Computed values

compound	symmetry	case	method	remark	result
Zr2Te	P6_3/mmc	-	r²SCAN	-	crystallographic density D_x 6.99 g/cm3; energy relative to competing phases 122 meV/atom; cohesive energy of the solid 5.17 eV per atom; electronic density of states at the Fermi level N(E_F) 0.43 per eV per atom
Ho3AlN (210) surface	Pm-3m	-	r²SCAN	-	specific surface energy 1.58 J/m2
chalcopyrite MgGeP2	-	vanadium at the Ge position	the study of a defect (r²SCAN, against HSE06's band edges)	-	ΔE_f of the defect at midgap under optimal growth conditions for its formation 1.65 eV
BiSc8S4	I4/m	-	r²SCAN+rVV10	-	net spin moment 0.00 Bohr magnetons per atom
Sb2OSe2	P4/nmm	(001) surface	r²SCAN+D4	-	electron work function 4.44 eV
Zr4AgN2 (001) surface	Cmcm	-	r²SCAN	-	specific surface energy 1.91 J/m2
chalcopyrite MgGeAs2 (110) surface	-	against: GaAs	band alignment in DD-RSH-CAM (as a correction to r²SCAN)	-	CBO with respect to GaAs (DD-RSH-CAM) 0.04 eV; DD-RSH-CAM valence band offset (hole barrier from GaAs) 0.13 eV; lower of the electron and hole barriers from GaAs calculated with DD-RSH-CAM 0.04 eV
Rb2MgSiTe4	I-42m	-	r²SCAN+rVV10	-	calculated band gap E_g 1.73 eV
LaPa2O6	P-3m1	-	HSE	the magnetic order is undecided	site magnetic moment (max.) 0.72 μB; μ_0M 0.09 T
ScTaN2	P6_3/mmc	interstitial Cl atom	r²SCAN	with one N atom pushed out of its site, with the framework broken	binding energy for single-Cl insertion -8.55 eV
froodite (PdBi2)	-	-	r²SCAN+rVV10	-	net spin moment 0.00 Bohr magnetons per atom
Ba5V5O14 (10-10) surface	P-3m1	-	r²SCAN	-	specific surface energy 0.92 J/m2
CaBi7Zr6O23(OH)	P1	spin-unpolarized	r²SCAN	-	crystallographic density D_x 7.24 g/cm3; cohesive energy of the solid 5.63 eV per atom
Y5Pb3	P6_3/mcm	-	r²SCAN+rVV10	-	bulk elastic modulus 65 GPa
Pt2Cu3 (0001) surface	R-3m	-	RPA, on RPBE's structures	-	adsorption energy of OH in the random phase approximation -0.32 eV; O adsorption energy (RPA) 0.29 eV; RPA relative adsorption energy E_ad(O) − E_ad(OH) 0.61 eV
MgB2C2	Pmmn	-	HSE	-	calculated direct band gap 1.19 eV